wurtzite AlP (P63mc) / PW91 / shear modulus (Hill average) 45.19 GPa / Young's modulus (Hill average) 114.2 GPa / elastic constant C11 146.1 GPa / elastic constant C12 53.97 GPa / elastic constant C13 38.76 GPa
β-tin elemental silicon, [110] axis strained uniaxially by +1.2% / PET-OMAD-S (machine-learned potential) / lowest optical phonon at the zone centre (negative if imaginary) 136.7 cm⁻¹